First-principles data

LAK ΔSCF on r²SCAN geometries predicts that the nearest metal to an H on metal at an O vacancy holding one H (charge +1) in amorphous InGaZnO_x (In/Ga/Zn molar ratio 1/3/6) (remark: not checked against measurements; a learned potential made the glass; some sites include a lasting rearrangement of the glass) has a Ga 2p ΔBE spread (1σ over the 8 selected sites that are Ga) of 0.28 eV.
r²SCAN ΔSCF predicts that the nearest metal to an H on metal at an O vacancy holding two H (charge +2) in InGaZnO4 in the amorphous state (remark: not checked against measurements; a learned potential made the glass; some sites include a lasting rearrangement of the glass) has a Ga 2p ΔBE spread (1σ over the 6 selected sites that are Ga) of 0.21 eV and a Zn 2p ΔBE spread (1σ over the 5 selected sites that are Zn) of 0.43 eV.